At the r2SCAN+rVV10 with HSE06 band edges level, Ta$_{2}$O$_{5}$(100) (B-type pentoxide structure) with a Cu(111) overlayer shows an electron barrier of 0.592 eV.
At the r2SCAN+rVV10 level, a rhombohedral GeTe(11$\bar{2}$0)/rhombohedral CdCl$_{2}$(0001) stack shows a work of separation of 0.201 J/m², a shortest distance across of 3.54 Å and an interface dipole of 0.0956 eV.
According to r2SCAN+rVV10, P4/nmm BiOBr(001) on C2/c ZrMo2O8(001) has a work of separation of 0.267 J/m², a shortest distance across of 3.04 Å and an interface dipole of -0.111 eV.
According to r2SCAN+rVV10, a tetragonal SrWO$_{4}$(001)/trigonal Rb$_{2}$PtC$_{2}$(10$\bar{1}$0) stack has a work of separation of 0.227 J/m², a shortest distance across of 3.05 Å and an interface dipole of 0.654 eV.
According to r2SCAN meta-GGA, WSi$_{3}$ on top of a-HfO$_{2}$ (remark: a learned potential made the glass) has a work function of the parted electrode of 4.75 eV and a unrelaxed work of separation of 1.63 J/m².
At the r2SCAN with hybrid band edges level, a-Ta$_{0.9}$La$_{0.1}$O$_{2.4}$ deposited on GaN (remark: a learned potential made the glass; this method failed a lab check: barrier for electrons) shows an electron barrier of 1.29 eV.
At the r2SCAN meta-GGA level, rhombohedral Zn$_{2}$Ti$_{5}$C$_{3}$ (R$\bar{3}$m) shows a formation energy of -0.71 eV per atom.
According to r2SCAN+rVV10, ZrO$_{2}$(111) (baddeleyite structure) with a Sn(100) overlayer has a spacing of 2.28 Å.